CoPt5 (Cmmm, orthorhombic), (0 1 0) face, film thickness 11.6 Å by r²SCAN => specific surface energy 1.91 J m-2
N5Ti2Zr3 (I4/mmm, tetragonal), (0 0 1) face, film thickness 11.1 Å by r2SCAN+D3(BJ)-ATM => specific surface energy 1.51 J m-2
ZrMo2SiC4 (P3m1), (11-20) surface, 8.5 Å film by PET-OMat-S (machine-learned potential) => specific surface energy 1.81 J m-2
SrZrPd2 (P4/mmm), (110) surface, 4.8 Å film by HISS (remark: doubtful: it includes the strain energy of another functional's geometry) => specific surface energy 0.84 J m-2
ruthenium monoboride (RuB) (Immm, orthorhombic), (1 0 0) face, film thickness 5.8 Å by MACE-MPA-0 (machine-learned potential) => specific surface energy 2.53 J m-2
RbSTl (P3m1, trigonal), (11-20) face, film thickness 10.7 Å by r²SCAN => specific surface energy 0.25 J m-2
Ba2Pt (R-3m, rhombohedral), (11-20) face, film thickness 13.5 Å by r²SCAN => specific surface energy 0.52 J m-2
Al5As2P2Sb (R3m, rhombohedral), (11-20) face, film thickness 4.0 Å by r²SCAN => specific surface energy 0.64 J m-2